Relaxed structures from a DFT study of one He atom in amorphous LaAlO3

They can include metastable forms, forms that only their symmetry keeps from distorting, and reference structures, such as a clean host or a free molecule. Many lattices were held, and may come from another functional. Learned potentials proposed many of the starting structures, and made any amorphous part.

A cell of the film with one added He (21 Al, 1 He, 21 La and 63 O atoms), relaxed in r2SCAN+rVV10:
106
Lattice="11.3085 -0.0974 0.2055 -0.0969 11.4172 0.0077 0.2044 0.0072 11.6078" pbc="T T T"
O 11.009 3.254 0.402
Al 9.407 4.235 0.485
La 3.568 5.933 0.54
O 1.002 5.958 0.563
O 8.223 5.769 0.653
Al 1.247 10.467 0.668
O 2.417 3.73 0.791
O 0.83 0.737 0.954
O 5.29 3.908 0.984
O 6.279 10.059 0.961
O 3.795 1.282 1.134
O 8.231 3.038 1.157
Al 3.906 2.989 1.415
Al 0.616 4.406 1.353
O 0.178 9.273 1.592
O 5.313 6.985 1.712
La 10.139 7.195 1.765
He 2.475 7.985 1.782
O 8.734 11.326 1.912
O 10.209 4.852 2.084
Al 7.646 9.974 2.108
O 8.14 8.285 2.209
La 6.935 4.984 2.387
O 2.194 10.503 2.45
La 4.634 10.684 2.526
La 1.61 1.464 2.864
O 1.053 4.073 3.056
La 8.163 1.675 3.155
O 3.678 3.193 3.19
O 3.3 5.942 3.192
Al 0.72 9.819 3.154
O 5.949 1.5 3.348
Al 4.678 7.021 3.386
Al 2.596 4.498 3.798
O 4.036 8.609 3.839
O 6.895 10.201 3.759
O -0.008 11.219 3.862
O 8.131 3.955 4.195
O 6.073 6.346 4.24
O 9.873 6.864 4.181
O 3.585 0.799 4.32
Al 4.678 2.203 4.288
O 0.935 8.455 4.286
La 7.739 7.983 4.713
La 10.332 4.53 4.846
Al 2.61 8.557 4.904
O 0.295 2.21 5.051
O 9.032 1.008 5.266
Al 10.713 0.58 5.379
Al 10.85 7.654 5.432
O 2.287 4.108 5.466
O 5.062 2.956 5.775
Al 3.339 0.16 5.915
O 2.554 10.014 5.872
O 9.767 8.925 5.993
O 3.02 7.377 6.094
La 6.982 11.298 6.131
Al 1.464 2.745 6.261
La 6.998 4.279 6.318
O 11.266 6.302 6.467
O 8.026 6.429 6.649
O 2.472 1.403 6.812
O 6.693 8.861 6.803
O 4.716 11.342 6.862
O 10.948 -0.038 6.992
O 9.263 3.982 6.987
La 2.093 5.685 7.296
La 4.369 8.854 7.367
Al 9.844 9.945 7.419
O 7.046 1.768 7.469
O 0.781 3.564 7.62
Al 7.063 7.384 7.759
O 5.435 6.635 7.865
O 8.407 10.8 7.941
La 9.415 1.893 8.119
La 4.727 2.138 8.086
La 9.773 5.801 8.582
La 1.236 11.204 8.581
O 6.216 4.046 8.678
O 10.761 9.214 8.682
O 2.816 9.558 8.828
O 3.555 4.528 8.902
Al 5.116 5.371 9.048
O 7.987 7.357 9.237
O 0.838 5.805 9.299
O 11.228 1.387 9.613
O 2.86 1.413 9.798
La 1.373 3.308 9.909
O 5.26 9.033 9.962
La 7.055 10.791 10.014
O 8.363 1.331 10.239
O 5.46 1.11 10.317
O 9.294 4.173 10.258
Al 3.545 9.124 10.343
Al 10.461 9.151 10.403
O 5.5 5.966 10.637
Al 1.081 6.87 10.657
La 7.052 3.176 10.752
O 2.669 7.662 10.789
O 0.443 10.346 10.756
O 10.82 7.545 10.977
O 8.938 9.78 10.977
Al 3.883 0.731 11.052
La 7.043 7.646 11.425
O 3.166 10.469 11.465
La 10.237 0.769 11.656

A cell of the film with one added He (21 Al, 1 He, 21 La and 63 O atoms), relaxed in r2SCAN+rVV10:
106
Lattice="11.3085 -0.0974 0.2055 -0.0969 11.4172 0.0077 0.2044 0.0072 11.6078" pbc="T T T"
O 11.017 3.251 0.403
Al 9.419 4.242 0.485
O 8.229 5.769 0.647
O 0.997 5.956 0.562
La 3.556 5.954 0.556
Al 1.252 10.456 0.66
O 2.427 3.738 0.789
He 6.493 1.212 0.933
O 0.821 0.72 0.961
O 5.313 3.898 0.992
O 6.263 10.009 0.976
O 3.811 1.289 1.129
O 8.251 3.047 1.157
Al 3.913 2.998 1.413
Al 0.621 4.403 1.352
O 0.203 9.251 1.586
O 5.319 6.97 1.719
La 10.147 7.19 1.774
O 8.707 11.317 1.909
O 10.218 4.851 2.088
Al 7.637 9.952 2.117
O 8.146 8.268 2.214
La 6.947 4.994 2.387
O 2.212 10.487 2.437
La 4.631 10.664 2.542
La 1.614 1.462 2.858
O 1.058 4.055 3.049
Al 0.741 9.804 3.146
La 8.184 1.689 3.154
O 3.698 3.201 3.191
O 3.277 5.953 3.181
Al 4.671 7.013 3.386
O 5.987 1.472 3.483
Al 2.596 4.496 3.792
O 4.022 8.603 3.817
O 6.883 10.16 3.768
O 0.014 11.205 3.858
O 8.14 3.96 4.198
O 6.06 6.338 4.247
O 9.874 6.857 4.19
O 3.565 0.813 4.323
Al 4.67 2.213 4.321
O 0.935 8.448 4.289
La 7.735 7.968 4.724
La 10.341 4.53 4.855
Al 2.609 8.547 4.899
O 0.296 2.201 5.049
O 9.044 0.989 5.246
Al 10.725 0.564 5.372
Al 10.848 7.656 5.436
O 2.266 4.113 5.457
O 5.009 3 5.804
Al 3.328 0.161 5.915
O 2.562 10.007 5.861
O 9.762 8.925 5.992
O 3.036 7.37 6.084
La 6.973 11.307 6.102
Al 1.46 2.743 6.26
La 6.997 4.264 6.319
O 11.268 6.31 6.477
O 8.018 6.422 6.663
O 2.461 1.399 6.818
O 6.691 8.861 6.809
O 4.711 11.351 6.856
O 10.951 -0.044 6.991
O 9.272 3.985 6.986
La 2.1 5.687 7.291
O 7.051 1.8 7.416
La 4.368 8.859 7.366
Al 9.835 9.948 7.415
O 0.778 3.568 7.618
Al 7.055 7.383 7.767
O 5.424 6.642 7.876
O 8.4 10.816 7.928
La 9.418 1.894 8.107
La 4.717 2.147 8.086
La 9.776 5.814 8.58
La 1.231 11.202 8.589
O 6.217 4.054 8.685
O 10.745 9.213 8.682
O 2.796 9.531 8.825
O 3.552 4.525 8.899
Al 5.109 5.374 9.054
O 7.982 7.363 9.243
O 0.856 5.829 9.299
O 11.221 1.386 9.612
O 2.847 1.428 9.8
La 1.368 3.318 9.905
O 5.253 9.042 9.952
La 7.052 10.789 9.986
O 8.355 1.338 10.226
O 5.447 1.1 10.279
O 9.31 4.18 10.256
Al 3.541 9.133 10.344
Al 10.449 9.151 10.402
O 5.485 5.97 10.645
La 7.069 3.2 10.743
Al 1.078 6.886 10.668
O 0.432 10.343 10.756
O 2.656 7.697 10.851
Al 3.881 0.743 11.044
O 10.81 7.547 10.98
O 8.928 9.791 10.97
La 7.039 7.651 11.432
O 3.159 10.488 11.446
La 10.23 0.767 11.653

A cell of the film with one added He (21 Al, 1 He, 21 La and 63 O atoms), relaxed in r2SCAN+rVV10:
106
Lattice="11.3085 -0.0974 0.2055 -0.0969 11.4172 0.0077 0.2044 0.0072 11.6078" pbc="T T T"
O 11 3.21 0.411
Al 9.41 4.227 0.487
O 1.002 5.889 0.489
La 3.554 5.929 0.541
O 8.21 5.76 0.655
Al 1.257 10.442 0.673
O 2.421 3.703 0.788
O 0.832 0.709 0.964
O 5.291 3.906 0.976
O 6.278 10.064 0.952
O 3.807 1.273 1.139
O 8.227 3.04 1.159
Al 0.619 4.372 1.338
Al 3.914 2.98 1.413
O 0.203 9.232 1.6
O 5.301 6.997 1.7
La 10.109 7.191 1.742
O 8.734 11.32 1.911
O 10.224 4.853 2.07
Al 7.639 9.974 2.105
O 8.125 8.283 2.199
La 6.92 4.98 2.389
O 2.198 10.487 2.455
La 4.63 10.674 2.52
La 1.617 1.454 2.862
He 0.979 6.676 2.852
O 1.06 4.048 3.043
La 8.183 1.679 3.152
O 3.691 3.181 3.188
O 3.309 5.92 3.169
Al 0.72 9.815 3.159
O 5.974 1.51 3.359
Al 4.663 7.026 3.372
Al 2.603 4.479 3.786
O 4 8.607 3.813
O 6.884 10.192 3.756
O -0.015 11.224 3.847
O 8.139 3.966 4.192
O 6.059 6.356 4.228
O 9.869 6.885 4.178
O 3.605 0.791 4.324
Al 4.692 2.2 4.29
O 0.921 8.513 4.353
La 7.728 7.983 4.709
La 10.335 4.543 4.846
Al 2.608 8.581 4.922
O 0.298 2.207 5.052
O 9.035 1.006 5.268
Al 10.716 0.578 5.376
Al 10.832 7.673 5.444
O 2.282 4.108 5.455
O 5.056 2.96 5.779
Al 3.359 0.174 5.927
O 2.583 10.026 5.903
O 9.737 8.932 6.004
O 3.036 7.388 6.091
La 6.986 11.304 6.131
Al 1.465 2.746 6.259
La 7.007 4.264 6.322
O 11.263 6.309 6.459
O 8.022 6.424 6.646
O 2.479 1.412 6.814
O 6.693 8.864 6.806
O 4.729 11.358 6.886
O 10.952 -0.041 6.99
O 9.275 3.985 6.982
La 2.103 5.691 7.276
La 4.375 8.862 7.386
Al 9.837 9.954 7.424
O 7.058 1.791 7.455
O 0.783 3.567 7.619
Al 7.063 7.382 7.756
O 5.432 6.638 7.867
O 8.405 10.815 7.949
La 9.424 1.897 8.118
La 4.728 2.147 8.094
La 9.779 5.811 8.577
La 1.242 11.202 8.582
O 6.217 4.052 8.684
O 10.759 9.217 8.681
O 2.807 9.542 8.844
O 3.552 4.532 8.898
Al 5.112 5.374 9.047
O 7.984 7.355 9.235
O 0.848 5.842 9.258
O 11.236 1.385 9.61
O 2.859 1.423 9.802
La 1.368 3.321 9.906
O 5.257 9.034 9.966
La 7.058 10.798 10.023
O 8.368 1.335 10.24
O 5.461 1.119 10.318
O 9.317 4.178 10.26
Al 3.545 9.127 10.36
Al 10.461 9.149 10.4
O 5.484 5.973 10.637
Al 1.081 6.875 10.643
La 7.059 3.181 10.752
O 0.447 10.333 10.761
O 2.654 7.69 10.852
O 10.814 7.539 10.969
O 8.94 9.778 10.977
Al 3.883 0.738 11.054
La 7.028 7.647 11.421
O 3.172 10.479 11.468
La 10.249 0.762 11.656

A cell of the film with one added He (21 Al, 1 He, 21 La and 63 O atoms), relaxed in r2SCAN+rVV10:
106
Lattice="11.3085 -0.0974 0.2055 -0.0969 11.4172 0.0077 0.2044 0.0072 11.6078" pbc="T T T"
O 11.007 3.232 0.383
Al 9.401 4.213 0.454
O 0.995 5.944 0.547
La 3.568 5.933 0.527
O 8.242 5.773 0.597
Al 1.254 10.427 0.644
O 2.414 3.73 0.783
O 0.838 0.698 0.933
O 5.282 3.898 0.959
O 6.254 10.03 0.955
O 8.2 3.05 1.146
O 3.755 1.277 1.16
Al 0.608 4.39 1.339
Al 3.9 2.987 1.416
O 0.183 9.24 1.567
O 5.331 6.946 1.721
La 10.143 7.168 1.738
O 8.703 11.332 1.908
O 10.197 4.827 2.06
Al 7.628 9.967 2.084
O 8.144 8.281 2.177
La 6.945 4.998 2.323
O 2.209 10.451 2.417
La 4.626 10.668 2.522
La 1.603 1.447 2.838
O 1.038 4.055 3.043
Al 0.739 9.777 3.127
La 8.14 1.676 3.153
O 3.687 3.202 3.19
O 3.275 5.942 3.181
O 5.935 1.477 3.37
Al 4.674 6.994 3.386
O 6.885 10.166 3.742
Al 2.576 4.489 3.786
O 4.036 8.586 3.819
O 0.03 11.183 3.846
O 8.086 4.021 4.161
O 9.853 6.841 4.151
O 0.933 8.4 4.248
O 3.546 0.805 4.305
Al 4.66 2.196 4.302
O 6.058 6.327 4.284
La 7.756 8.015 4.659
La 10.278 4.503 4.843
Al 2.601 8.514 4.869
O 0.262 2.192 5.028
O 9.037 0.907 5.242
Al 10.725 0.532 5.359
Al 10.844 7.618 5.397
He 7.285 2.256 5.548
O 2.274 4.078 5.454
O 5.072 2.948 5.793
O 2.523 9.974 5.832
Al 3.292 0.13 5.884
O 9.792 8.918 5.942
O 3.02 7.336 6.063
Al 1.432 2.719 6.243
La 6.851 4.564 6.226
La 6.982 11.227 6.17
O 11.241 6.264 6.439
O 8.072 6.523 6.62
O 2.439 1.376 6.797
O 6.676 8.884 6.797
O 4.676 11.29 6.801
O 10.989 -0.061 6.977
O 9.112 3.97 6.962
La 2.066 5.661 7.274
La 4.343 8.832 7.331
Al 9.902 9.91 7.384
O 0.719 3.552 7.587
O 6.94 1.407 7.83
O 5.501 6.59 7.798
Al 7.092 7.436 7.755
O 8.469 10.729 7.927
La 9.394 1.89 8.134
La 4.73 2.09 8.082
O 6.222 4.025 8.601
La 9.757 5.768 8.565
La 1.24 11.187 8.581
O 10.801 9.164 8.652
O 2.805 9.513 8.806
O 3.55 4.548 8.874
Al 5.129 5.355 9.014
O 8.005 7.354 9.228
O 0.837 5.798 9.287
O 11.211 1.375 9.587
O 2.848 1.41 9.797
La 1.353 3.298 9.889
O 5.265 9.02 9.92
La 7.039 10.86 9.905
O 9.3 4.134 10.222
O 8.393 1.329 10.28
Al 3.553 9.117 10.323
O 5.441 1.138 10.384
Al 10.445 9.13 10.366
O 5.499 5.962 10.602
Al 1.078 6.868 10.647
La 7.03 3.152 10.719
O 0.431 10.319 10.736
O 2.663 7.676 10.82
O 8.921 9.78 10.925
O 10.813 7.533 10.959
Al 3.858 0.74 11.072
La 7.044 7.686 11.393
O 3.164 10.467 11.431
La 10.237 0.717 11.648

A cell of the film with one added He (21 Al, 1 He, 21 La and 63 O atoms), relaxed in r2SCAN+rVV10:
106
Lattice="11.3085 -0.0974 0.2055 -0.0969 11.4172 0.0077 0.2044 0.0072 11.6078" pbc="T T T"
O 10.988 3.227 0.41
Al 9.39 4.241 0.527
La 3.554 5.901 0.536
O 1.01 5.924 0.575
Al 1.222 10.442 0.69
O 2.385 3.685 0.805
O 8.155 5.731 0.75
O 6.274 9.978 0.948
O 0.812 0.707 1.024
O 5.225 3.888 0.954
He 6.436 1.188 1.088
O 3.796 1.246 1.179
O 8.261 3.005 1.184
Al 3.87 2.961 1.445
Al 0.602 4.373 1.355
O 0.198 9.223 1.616
O 5.28 6.974 1.71
La 10.095 7.177 1.806
O 8.814 -0.075 1.886
O 10.225 4.866 2.072
Al 7.623 10.009 2.122
O 8.139 8.341 2.336
La 6.872 4.787 2.486
O 2.184 10.466 2.511
La 4.564 10.508 2.471
La 1.638 1.408 2.914
O 1.006 4.011 3.054
La 8.286 1.678 3.223
O 3.585 3.156 3.224
O 3.261 5.91 3.167
Al 0.702 9.775 3.185
O 6.181 2.356 3.428
Al 4.659 6.956 3.375
O 6.797 10.417 3.708
Al 2.529 4.488 3.788
O 4.017 8.543 3.814
O -0.025 11.181 3.885
O 6.046 6.285 4.242
O 9.89 6.873 4.229
O 3.956 0.753 4.309
Al 4.732 2.358 4.345
O 8.31 4.008 4.263
O 0.933 8.453 4.351
La 7.731 7.905 4.745
La 10.407 4.546 4.921
Al 2.623 8.546 4.921
O 0.311 2.165 5.077
O 9.053 0.962 5.337
Al 10.734 0.536 5.423
O 2.183 4.162 5.456
Al 10.845 7.666 5.492
O 2.651 10.043 5.814
Al 3.477 0.168 5.893
O 4.903 3.059 5.906
O 9.732 8.919 6.033
O 3.019 7.388 6.13
La 6.983 11.264 6.153
Al 1.487 2.736 6.264
La 7.031 4.187 6.319
O 11.268 6.332 6.544
O 2.52 1.385 6.727
O 7.996 6.386 6.66
O 6.683 8.823 6.797
O 10.955 -0.078 7.035
O 4.752 11.329 6.978
O 9.299 3.972 7.066
La 2.111 5.681 7.333
O 7.053 1.815 7.361
La 4.366 8.852 7.421
Al 9.823 9.926 7.467
O 0.842 3.527 7.654
Al 7.041 7.348 7.772
O 5.404 6.628 7.891
O 8.385 10.788 7.978
La 9.411 1.871 8.127
La 4.718 2.141 8.127
La 9.765 5.811 8.621
La 1.24 11.209 8.591
O 6.228 4.032 8.701
O 10.75 9.193 8.719
O 2.771 9.533 8.859
O 3.555 4.521 8.965
Al 5.122 5.354 9.067
O 0.841 5.81 9.325
O 7.963 7.347 9.25
O 11.224 1.382 9.624
O 2.845 1.397 9.828
La 1.375 3.313 9.941
O 5.225 9.033 9.965
La 7.044 10.75 10.062
O 8.341 1.331 10.231
O 5.448 1.083 10.339
O 9.275 4.208 10.31
Al 3.517 9.117 10.373
Al 10.457 9.144 10.44
O 5.508 5.959 10.65
Al 1.065 6.865 10.698
La 7.056 3.19 10.781
O 0.437 10.346 10.78
O 2.644 7.676 10.862
O 10.799 7.532 11.018
O 8.934 9.766 11.013
Al 3.876 0.72 11.082
La 7.038 7.583 11.478
O 3.157 10.458 11.512
La 10.228 0.802 11.664

A cell of the film with one added He (21 Al, 1 He, 21 La and 63 O atoms), relaxed in r2SCAN+rVV10:
106
Lattice="11.4109 -0.0648 0.4733 -0.0711 11.2932 -0.0575 0.4808 -0.0543 11.5943" pbc="T T T"
La 0.877 8.646 0.444
O 6.061 9.256 0.834
O 9.373 2.651 0.945
La 4.656 11.214 0.883
Al 1.232 2.414 1.077
La 8.246 9.509 1.079
O 4.886 2.65 1.311
La 8.181 4.657 1.39
Al 0.501 5.574 1.517
Al 9.809 1.084 1.592
O 2.394 1.189 1.678
O 1.25 4.015 1.853
O 1.581 6.893 2.04
La 3.561 4.715 2.224
O 0.556 10.116 2.251
O 4.893 6.695 2.407
O 11.337 1.492 2.541
O 8.803 0.125 2.688
Al 1.243 0.399 2.744
O 10.15 8.064 2.738
Al 5.707 2.475 2.825
O 10.417 5.262 2.894
O 7.165 3.375 3.014
O 7.838 6.355 3.256
O 5.391 0.833 3.418
Al 9.522 6.632 3.521
Al 2.143 7.418 3.639
Al 5.031 7.954 3.644
O 6.211 9.33 3.738
O 3.404 8.64 3.806
O 4.676 3.49 3.89
Al 11.029 9.09 3.873
O 2.667 5.883 4.26
Al 9.065 0.07 4.418
O 1.723 0.316 4.415
O 0.797 8.294 4.4
Al 5.98 10.925 4.447
La 10.879 3.383 4.59
La 6.391 4.923 4.743
O 9.776 9.84 4.809
O 1.768 3.214 4.975
O 9.963 1.372 5.121
O 5.511 7.231 5.193
O 7.555 0.004 5.299
La 3.678 1.87 5.277
O 9.647 6.808 5.284
O 8.675 4.115 5.477
La 7.693 8.422 5.487
Al 2.255 4.838 5.578
La 2.593 9.809 5.872
O 4.887 10.87 5.863
O 0.659 5.336 6.088
Al 8.905 5.585 6.347
O 5.793 3.041 6.532
O 7.359 6.257 6.745
O 3.558 4.734 6.754
La 11.67 0.834 6.89
O 2.581 0.823 6.991
O 2.394 7.838 7.042
O 0.371 9.909 6.978
He 9.17 10.629 7.024
La 8.035 2.132 7.121
La 11.213 7.588 7.059
O 10.533 2.887 7.219
O 6.669 9.199 7.417
Al 5.522 10.56 7.517
La 4.942 7.121 7.618
Al 4.787 3.882 7.696
Al 11.207 4.385 7.795
O 9.831 5.491 7.812
O 9.195 8.306 8.176
O 4.23 9.669 8.341
O 6.476 0.512 8.391
O 5.523 5.128 8.674
Al 2.028 7.951 8.748
O 0.589 4.069 8.795
O 0.517 7.082 8.925
Al 7.653 8.762 8.855
O 9.111 0.84 9.01
O 3.972 3.028 9.009
O 7.856 3.269 9.192
O 11.739 0.854 9.272
La 2.528 1.216 9.309
La 7.908 5.58 9.327
O 3.371 7.163 9.552
O 6.577 7.578 9.559
La 10.567 10.115 9.621
O 1.847 9.476 9.701
Al 7.596 0.321 9.774
La 2.495 4.867 9.895
Al 3.618 9.716 10.02
O 8.058 9.949 10.07
La 10.365 2.518 10.216
O 4.084 0.065 10.545
La 5.831 3.15 10.703
Al 10.938 6.6 10.817
O 9.723 5.377 10.885
O 1.573 2.637 10.982
O 6.873 0.958 11.221
O 10.507 8.229 11.398
O 6.942 5.12 11.511
O 0.812 6.112 11.472
O 4.066 4.995 11.558
La 5.36 7.175 11.613
O 3.73 9.009 11.648
O 10.333 11.177 11.793

A cell of the film with one added He (21 Al, 1 He, 21 La and 63 O atoms), relaxed in r2SCAN+rVV10:
106
Lattice="11.4109 -0.0648 0.4733 -0.0711 11.2932 -0.0575 0.4808 -0.0543 11.5943" pbc="T T T"
La 0.876 8.655 0.446
He 7.634 7.172 0.733
O 6.035 9.307 0.834
O 9.392 2.68 0.941
La 4.654 11.226 0.887
La 8.223 9.609 1.038
Al 1.255 2.422 1.086
O 4.906 2.617 1.301
La 8.175 4.635 1.396
Al 0.508 5.585 1.52
Al 9.819 1.116 1.594
O 2.404 1.193 1.706
O 1.265 4.029 1.847
O 1.581 6.913 2.037
La 3.577 4.726 2.224
O 0.533 10.125 2.247
O 4.909 6.712 2.392
O 11.346 1.507 2.537
O 8.832 0.141 2.701
Al 1.233 0.403 2.748
Al 5.715 2.464 2.827
O 10.091 8.097 2.784
O 10.431 5.279 2.905
O 7.179 3.347 3.029
O 7.835 6.299 3.301
O 5.399 0.823 3.423
Al 9.511 6.63 3.536
Al 2.151 7.437 3.632
Al 5.047 7.958 3.649
O 3.419 8.651 3.802
O 6.233 9.328 3.751
O 4.681 3.485 3.879
Al 11.018 9.109 3.892
O 2.669 5.902 4.253
Al 9.073 0.082 4.435
O 1.694 0.313 4.422
O 0.804 8.308 4.396
Al 5.984 10.92 4.458
La 10.894 3.405 4.608
La 6.4 4.916 4.753
O 1.784 3.241 4.939
O 9.819 9.889 4.882
O 9.937 1.41 5.124
O 5.516 7.229 5.198
O 7.562 -0.004 5.318
La 3.653 1.864 5.255
O 9.657 6.804 5.299
O 8.677 4.115 5.503
La 7.718 8.436 5.517
Al 2.269 4.852 5.571
La 2.597 9.81 5.877
O 4.883 10.87 5.865
O 0.681 5.329 6.12
Al 8.906 5.59 6.364
O 5.789 3.018 6.526
O 3.58 4.744 6.736
O 7.363 6.265 6.761
La 11.615 0.791 6.887
O 2.551 0.824 6.972
O 2.406 7.832 7.044
O 0.393 9.889 6.997
La 8.037 2.108 7.077
La 11.23 7.578 7.052
O 10.557 2.885 7.222
O 6.644 9.189 7.428
Al 5.509 10.558 7.521
La 4.949 7.101 7.613
Al 4.785 3.867 7.685
Al 11.211 4.383 7.819
O 9.838 5.496 7.825
O 9.191 8.353 8.102
O 4.213 9.678 8.345
O 6.447 0.517 8.394
O 5.545 5.097 8.664
O 0.55 4.065 8.841
Al 2.039 7.948 8.751
Al 7.659 8.75 8.84
O 9.119 0.739 8.862
O 0.511 7.102 8.929
O 3.955 3.027 8.994
O 7.92 3.206 9.207
O 11.726 0.843 9.276
La 2.517 1.216 9.288
La 7.903 5.535 9.336
O 3.377 7.143 9.549
O 6.607 7.556 9.568
La 10.578 10.084 9.596
Al 7.614 0.295 9.725
O 1.85 9.475 9.705
La 2.487 4.85 9.915
Al 3.614 9.74 10.023
O 8.068 9.926 10.066
La 10.322 2.472 10.19
O 4.079 0.088 10.55
La 5.843 3.092 10.684
Al 10.936 6.622 10.826
O 9.695 5.431 10.905
O 1.622 2.632 10.989
O 6.937 0.936 11.2
O 10.527 8.265 11.406
O 6.928 5.024 11.497
O 0.808 6.127 11.477
O 4.059 5.025 11.568
La 5.343 7.184 11.599
O 3.731 9.012 11.639
O 10.364 -0.046 11.813

A cell of the film with one added He (21 Al, 1 He, 21 La and 63 O atoms), relaxed in r2SCAN+rVV10:
106
Lattice="11.4109 -0.0648 0.4733 -0.0711 11.2932 -0.0575 0.4808 -0.0543 11.5943" pbc="T T T"
La 0.914 8.663 0.448
O 6.094 9.276 0.828
La 4.834 -0.028 0.864
O 9.363 2.663 0.93
Al 1.216 2.44 1.077
La 8.284 9.504 1.093
O 4.953 2.623 1.285
La 8.173 4.657 1.393
Al 0.505 5.6 1.525
Al 9.789 1.099 1.589
O 2.382 1.246 1.703
O 1.245 4.039 1.85
O 1.577 6.923 2.052
La 3.569 4.696 2.216
O 0.541 10.138 2.246
O 4.886 6.692 2.412
O 11.314 1.515 2.537
He 3.229 10.333 2.541
O 8.818 0.118 2.704
Al 1.221 0.431 2.741
Al 5.73 2.46 2.828
O 10.085 8.119 2.781
O 10.42 5.295 2.895
O 7.186 3.358 3.036
O 7.83 6.334 3.252
O 5.415 0.812 3.399
Al 9.505 6.646 3.526
Al 2.13 7.389 3.674
Al 5.039 7.914 3.687
O 6.202 9.302 3.763
O 4.679 3.467 3.875
O 3.413 8.552 3.938
Al 11.027 9.121 3.891
O 2.636 5.831 4.239
Al 9.066 0.077 4.439
O 1.685 0.311 4.417
O 0.784 8.293 4.4
Al 5.976 10.907 4.445
La 10.881 3.403 4.598
La 6.398 4.904 4.755
O 9.825 9.892 4.887
O 1.755 3.203 4.974
O 9.916 1.414 5.131
O 5.545 7.181 5.214
O 7.553 -0.028 5.311
La 3.648 1.847 5.251
O 9.642 6.807 5.289
O 8.679 4.122 5.489
La 7.717 8.437 5.518
Al 2.251 4.818 5.584
O 4.869 10.879 5.85
La 2.583 9.805 5.903
O 0.669 5.333 6.111
Al 8.906 5.59 6.36
O 5.788 3.027 6.519
O 3.561 4.731 6.751
O 7.368 6.258 6.775
La 11.614 0.804 6.892
O 2.548 0.834 6.985
O 2.392 7.823 7.048
O 0.379 9.893 7.007
La 8.043 2.123 7.069
La 11.214 7.584 7.057
O 10.547 2.894 7.218
O 6.635 9.194 7.414
Al 5.504 10.566 7.501
La 4.946 7.1 7.62
Al 4.782 3.864 7.686
Al 11.206 4.388 7.812
O 9.839 5.504 7.82
O 9.175 8.342 8.11
O 4.208 9.679 8.323
O 6.456 0.524 8.361
O 5.548 5.093 8.667
O 9.13 0.76 8.838
O 0.549 4.076 8.833
Al 2.031 7.945 8.754
Al 7.644 8.765 8.835
O 0.502 7.104 8.93
O 3.963 3.025 9.005
O 7.933 3.246 9.199
O 11.723 0.846 9.287
La 2.514 1.218 9.301
La 7.918 5.576 9.328
O 3.37 7.142 9.548
O 6.584 7.573 9.555
La 10.566 10.093 9.608
Al 7.626 0.312 9.69
O 1.858 9.475 9.708
La 2.487 4.853 9.91
Al 3.628 9.731 10.011
O 8.059 9.948 10.046
La 10.323 2.49 10.19
O 4.102 0.081 10.525
La 5.855 3.156 10.67
Al 10.947 6.621 10.835
O 9.704 5.434 10.913
O 1.583 2.646 10.98
O 6.96 0.993 11.145
O 10.538 8.256 11.418
O 6.937 5.117 11.504
O 0.826 6.134 11.477
O 4.072 4.995 11.559
La 5.377 7.182 11.623
O 3.756 9.014 11.631
O 10.362 -0.088 11.832

A cell of the film with one added He (21 Al, 1 He, 21 La and 63 O atoms), relaxed in r2SCAN+rVV10:
106
Lattice="11.4109 -0.0648 0.4733 -0.0711 11.2932 -0.0575 0.4808 -0.0543 11.5943" pbc="T T T"
La 0.907 8.654 0.446
O 6.05 9.289 0.832
O 9.366 2.718 0.941
La 4.674 11.246 0.866
Al 1.248 2.453 1.098
La 8.234 9.568 1.062
O 4.917 2.655 1.29
La 8.162 4.702 1.389
Al 0.489 5.607 1.524
Al 9.768 1.141 1.585
O 2.413 1.26 1.763
O 1.235 4.053 1.867
O 1.574 6.924 2.043
La 3.556 4.74 2.224
O 0.552 10.144 2.238
O 4.887 6.722 2.402
O 11.327 1.507 2.503
O 8.81 0.153 2.702
Al 1.222 0.432 2.752
Al 5.715 2.497 2.82
O 10.097 8.134 2.777
O 10.408 5.313 2.901
O 7.168 3.4 3.023
O 7.822 6.374 3.267
O 5.405 0.851 3.405
Al 9.502 6.673 3.527
Al 2.146 7.457 3.636
Al 5.035 7.982 3.643
O 6.221 9.353 3.74
O 3.408 8.677 3.8
O 4.671 3.505 3.875
Al 11.027 9.143 3.887
O 2.664 5.924 4.26
Al 9.065 0.105 4.433
O 1.657 0.332 4.432
O 0.797 8.328 4.396
Al 5.978 10.947 4.445
La 10.881 3.432 4.606
La 6.382 4.948 4.744
O 1.774 3.269 4.935
O 9.824 9.919 4.877
O 9.924 1.439 5.117
La 3.627 1.877 5.226
O 5.507 7.258 5.193
O 7.554 0.013 5.315
O 9.643 6.833 5.29
O 8.664 4.146 5.487
La 7.704 8.463 5.503
Al 2.261 4.876 5.576
O 4.87 10.9 5.848
La 2.585 9.831 5.882
O 0.673 5.351 6.128
Al 8.894 5.616 6.354
O 5.785 3.049 6.513
O 3.572 4.772 6.741
O 7.352 6.293 6.749
La 11.591 0.807 6.893
O 2.534 0.852 6.963
La 11.216 7.601 7.049
O 2.394 7.849 7.036
O 0.378 9.909 7
La 8.023 2.14 7.071
O 10.544 2.91 7.214
O 6.636 9.22 7.411
Al 5.501 10.588 7.501
La 4.938 7.122 7.609
Al 4.782 3.89 7.678
Al 11.197 4.404 7.822
O 9.825 5.518 7.815
O 9.178 8.366 8.111
O 4.205 9.706 8.326
O 6.436 0.548 8.376
O 5.55 5.114 8.658
Al 2.029 7.953 8.743
O 9.104 0.764 8.845
Al 7.641 8.778 8.828
O 0.522 4.08 8.851
O 0.5 7.109 8.923
O 3.957 3.049 8.99
O 7.922 3.241 9.217
O 11.716 0.859 9.295
La 2.518 1.242 9.274
La 7.899 5.58 9.325
O 3.368 7.15 9.54
O 6.581 7.584 9.545
La 10.553 10.106 9.603
Al 7.599 0.32 9.712
O 1.851 9.474 9.692
La 2.473 4.859 9.915
Al 3.611 9.754 10.007
O 8.044 9.952 10.052
La 10.29 2.485 10.193
O 4.066 0.103 10.545
La 5.836 3.146 10.682
Al 10.932 6.65 10.828
O 9.675 5.48 10.91
O 1.651 2.661 10.998
O 6.909 0.968 11.177
O 10.538 8.293 11.41
He 1.444 -0.045 11.492
O 6.918 5.122 11.498
O 0.801 6.143 11.478
O 4.053 5.026 11.566
La 5.358 7.19 11.603
O 3.737 9.033 11.629
O 10.261 -0.012 11.796
